Simulation summary

compound & symmetry & case & method & remark & result \\
\hline
OH-terminated α-cristobalite SiO$_2$(101) with 4.9 single Si-OH groups per nm² & - & band of the antisymmetric Si-C stretch of CH3 bonded to Si (mixed with the motion of the slab's own bonds; rock of CH3 bonded to Si; 2 modes per cell) at the reacting site before the step O-SiMe3* + SiCl4 → O-SiCl3* + SiMe3Cl (earlier: SiMe3(NMe2) binds at O-H and loses NMe2 as HNMe2), slab model with a cell area of 1.6 nm² & rev-vdW-DF2 & not checked against measurements; less sure, as it couples to atoms that were held & infrared intensity per cell for polarization perpendicular to the surface 0.1 km/mol \\
fluorinated monoclinic HfO2(-111), with 18.3 F per nm² & - & N atom (bonded to H, C and Si; one of 2 alike) of intact adsorbed SiH2(NHtBu)2, coverage 0.76 per nm² & r²SCAN on r²SCAN+rVV10 geometries & the surface is metastable, as it has a lower form; a bond of the surface opens & ground-state Bader charge of N -1.59 e; net Bader charge of the core-ionized nitrogen atom, core-hole charge included -1.37 e; core-hole-induced increase in the adsorbate's Bader electron count (overestimates CT) 0.10; initial-state N 1s CLS range over like atoms (max − min) 0.12 eV \\
arsenic triselenide & C2/m, monoclinic & point defect Ta$_{i}$ & HSE06 & the guest may have taken a host atom's site & nearest-neighbour Ta–Se distance, charge state +5 2.50 Å \\
p(2×2)-O/Ir(111) (0.25 ML, fcc hollow) & - & Cl atom (bonded to P; one of 3 alike) of intact adsorbed PCl3, coverage = 0.98/nm2 & PBEsol ΔSCF on r²SCAN+rVV10 geometries & its lab check passed, but had no case like this; at best metastable, as a reacted form is lower & E$_B$(Cl 2p3/2) (E$_F$ = 0, calibrated to one experimental line) 199.09 eV \\
grain-boundary F in fcc Cu (Σ27 symmetric tilt, (115) plane, [1-10] axis) & - & solute swapped for a Cu atom 1.0 Å from the plane of the boundary, one per 1.00 nm² of boundary area & r2SCAN & this method missed its lab check & E$_{seg}$ relative to a substitutional site in bulk Cu (negative if bound) -0.32 eV \\
boundary diffusion of C in hcp Ru along the (11-23)[1-100] symmetric tilt boundary & - & - & PBEsol & the same calculation in r2SCAN missed its lab check & energy of substitutional C relative to the lowest-energy C configuration there 1.65 eV; energy penalty for interstitial occupancy by C relative to its most stable state there 0.00 eV \\